Q: What does r²SCAN give for an O atom (bonded to 1 In and 2 Ga; 2.76 Å from the defect) at interstitial H (charge -1; as H on metal; nearest metals Zn at 1.7 Å, In at 1.8 Å, Ga at 2.9 Å, Zn at 3.0 Å and In at 3.2 Å) in InGaZnO₄ in the amorphous phase (remark: not checked against measurements; a learned potential made the glass; usually not the lowest form at this charge; includes a lasting rearrangement of the glass; without the cell's charged background, about 0.2 eV higher per unit of positive charge; with the core hole its sign may differ)?
A: The O 1s XPS binding energy shift (initial-state approximation) referenced to the mean of all O sites in the defect-free film is -0.40 eV and the ΔE_B(O 1s, initial state) with respect to the same site in the defect-free cell is -0.34 eV.